- YSAt (space group P21/m), with the lattice vectors of BiSAt: HSE03 calculated energy band gap 3.2 eV